Computed values

free-standing monolayer h-BN hosting O at one B site beside one missing N atom | rev-vdW-DF2 (remark: the same atoms are lower as another defect; not checked against measurements) | E_bind for neutral defects (positive = bound): 6.14 eV
Al3Os2 (I4/mmm), Os–vacancy pair on the Al sublattice | RPBE (remark: not checked against measurements; its lowest form is Os vacancy plus 2 × Os on Al's site; uses lower magnetic states in which it wasn't relaxed) | E_bind for Os vacancy and 2 × Os on Al's site (positive = bound): 1.53 eV
RuSi (Pm-3m), Ru on Si's site paired with one Si vacancy | RPBE (remark: not checked against measurements; uses lower magnetic states in which it wasn't relaxed) | E_bind for Si vacancy and Ru on Si's site (positive = bound): 0.06 eV
O on S's site beside a vacancy of S across the layer in free-standing monolayer 2H-MoS2 | rev-vdW-DF2 (remark: not checked against measurements) | E_bind for neutral defects (positive = bound): 0.10 eV
pair of neighboring Se vacancies in the same atomic plane of a freestanding InSe monolayer | r2SCAN+rVV10 (remark: not checked against measurements) | E_bind for neutral defects (positive = bound): 0.00 eV
substitutional N on the Se sublattice next to an adjacent V_Se in the same Se sublayer of unsupported monolayer 2H-WSe2 | r2SCAN+rVV10 (remark: not checked against measurements) | E_bind for neutral defects (positive = bound): 0.05 eV
O at the Se position paired with a vacancy of Se across the layer in a free-standing 2H-MoSe2 monolayer | r2SCAN+rVV10 (remark: not checked against measurements) | E_bind for neutral defects (positive = bound): 0.24 eV
substitutional P on the S sublattice next to an adjacent V_S in the same S sublayer of unsupported monolayer 2H-WS2 | r2SCAN+rVV10 (remark: not checked against measurements) | E_bind for neutral defects (positive = bound): 0.12 eV
Al3Ru2 (I4/mmm), Al–vacancy pair on the Ru sublattice | r2SCAN (remark: not checked against measurements; uses lower magnetic states in which it wasn't relaxed) | E_bind for Ru vacancy and Al on Ru's site (positive = bound): 0.33 eV
AlPt (P213), Al–vacancy pair on the Pt sublattice | PBEsol (remark: not checked against measurements) | E_bind for Pt vacancy and Al on Pt's site (positive = bound): 0.11 eV
niobium disilicide (P6222), Nb–Si vacancy pair | PBEsol (remark: not checked against measurements) | E_bind for Si vacancy and Nb vacancy (positive = bound): 0.20 eV